According to DFT-LDA, Lu-substituted Al$_{0.83}$Sc$_{0.17}$N in the zinc blende structure, with a Lu cation site fraction of 16.7% (zero stress, one Al$_{32}$Sc$_{8}$Lu$_{8}$N$_{48}$ special quasirandom structure (SQS)) (remark: not checked against measurements) has an E − E$_{wz}$ of 102.6 meV per formula unit.
According to HSE06 on r2SCAN+rVV10 geometries, Sc-doped rocksalt GaN with 16.7% of the cation sites substituted (zero stress, one Ga$_{40}$Sc$_{8}$N$_{48}$ special quasirandom structure (SQS)) (remark: the same calculation in r2SCAN+rVV10 missed its lab check) has an E − E$_{wz}$ of 665.1 meV per formula unit.